First-principles data

AlH(N(CH3)2)2 adsorbed on the (110) surface of RuAl terminated by both Al and Ru by optB88-vdW//rev-vdW-DF2 (remark: the same calculation in rev-vdW-DF2 missed its lab check) → adsorption energy (negative if bound) -3.40 eV, formation energy (against Al(s), CH4(g), NH3(g) and H2(g)) -0.02 eV
WO2Cl2 adsorbed on (112)-oriented, Si-terminated tetragonal WSi2 after prior adsorption of 12.1 O atoms/nm², 1.24 nm² cell by r2SCAN+rVV10//rev-vdW-DF2 (remark: the same calculation in rev-vdW-DF2 missed its lab check on clean surfaces; the surface itself rearranges; the layer rearranges into a higher form than its reference, and a lower one may exist; an adsorbed state may be short-lived; it may split as it lands; may include a further rebuilding of the surface) → adsorption energy (negative if bound) -1.93 eV, change in adsorption energy from the clean surface (positive if weaker) 1.39 eV
Al(N(CH3)2)Cl2 adsorbed on Al/Cu-terminated θ-CuAl2(101) by r2SCAN+rVV10//rev-vdW-DF2 (remark: the same calculation in rev-vdW-DF2 missed its lab check) → adsorption energy (negative if bound) -2.41 eV, formation energy (against Al(s), CH4(g), NH3(g), HCl(g) and H2(g)) -2.78 eV
HCOOH adsorbed on Ge(100)-(2×1), with one OH and one H on each dimer, and every OH on the same side of the row, coverage 0.78 per nm², intact by rev-vdW-DF2//r2SCAN+rVV10 (remark: not checked against measurements) → adsorption energy (negative if bound) -0.82 eV
AlClF2 adsorbed on the Al-terminated NiAl(100) surface by RPBE//rev-vdW-DF2 (remark: the same calculation in rev-vdW-DF2 missed its lab check) → adsorption energy (negative if bound) -2.04 eV, formation energy (against Al(s), HCl(g), HF(g) and H2(g)) -5.35 eV
SiH3(NiPr2) on C-type (bixbyite) In2O3(111) after fluorination to 3.4 bridging F per square nanometre, coverage 0.56 per nm², intact by rev-vdW-DF2//r2SCAN+rVV10 (remark: not checked against measurements; at best metastable, as a reacted form is lower in r2SCAN+rVV10; a bond of the surface opens) → adsorption energy (negative if bound) -0.79 eV
SiMe4 adsorbed on bare GaAs(110), coverage 0.74 per nm², intact by RPBE-D3//r2SCAN+rVV10 (remark: the same calculation in r2SCAN+rVV10 missed its lab check) → adsorption energy (negative if bound) -0.41 eV
SiMe3Cl adsorbed on bare amorphous Al2O3, coverage 0.90 per nm², intact by HSE06-D3//r2SCAN+rVV10 (remark: not checked against measurements; one small patch, and a learned potential made the glass; at best metastable, as a reacted form is lower in r2SCAN+rVV10) → adsorption energy (negative if bound) -1.02 eV
RuCp2 adsorbed on bare θ-TaN(0001), ending in Ta, coverage 1.12 per nm², intact by vdW-DF2 (remark: the same calculation in r2SCAN+rVV10 missed its lab check; partly dissociated, with a bond stretched by over 18%; the surface is metastable, as it has a lower form) → adsorption energy (negative if bound) -3.48 eV
Si2Cl6 adsorbed on Ni/Si-terminated NiSi(111) precovered with 1.9 (EtCp) per nm², 1.54 nm² cell by RPBE//rev-vdW-DF2 (remark: the same calculation in rev-vdW-DF2 missed its lab check on clean surfaces) → adsorption energy (negative if bound) 0.36 eV
Pt(CH3)2(CO)2 adsorbed on Si-terminated PtSi(011) (axes b < a < c) precovered with 2.5 H per nm², 1.58 nm² cell by rev-vdW-DF2 (remark: this method missed its lab check on clean surfaces; it may split as it lands) → adsorption energy (negative if bound) -1.32 eV, change in adsorption energy from the clean surface (positive if weaker) 0.02 eV
Ir(acac)3 adsorbed on Ir(111) precovered with 3.7 CH3 per nm², 1.61 nm² cell, acac: acetylacetonate by optB88-vdW//rev-vdW-DF2 (remark: the same calculation in rev-vdW-DF2 missed its lab check on clean surfaces) → adsorption energy (negative if bound) -1.54 eV, change in adsorption energy from the clean surface (positive if weaker) 0.68 eV
Cl2 adsorbed on bare β-Si3N4(0001), coverage 0.67 per nm², intact by r2SCAN+rVV10 (remark: not checked against measurements; the surface is metastable, as it has a lower form; at best metastable, as a reacted form is lower in r2SCAN+rVV10) → adsorption energy (negative if bound) -1.23 eV
NiCp(NO) adsorbed on Ni-terminated δ-Ni2Si(100) (axes b < a < c) precovered with 22.9 Ni per nm², 1.05 nm² cell by RPBE//rev-vdW-DF2 (remark: the same calculation in rev-vdW-DF2 missed its lab check on clean surfaces) → adsorption energy (negative if bound) -1.83 eV
O2 bound to hydroxylated monoclinic ZrO2(001), areal density of bridging OH 7.5/nm², coverage 0.93 per nm², intact by RPBE-D3//r2SCAN+rVV10 (remark: not checked against measurements) → adsorption energy (negative if bound) -0.09 eV
SiF4 on freestanding 1L-WS2, coverage 0.72 per nm², intact by HSE06-D3//r2SCAN+rVV10 (remark: not checked against measurements) → adsorption energy (negative if bound) -0.34 eV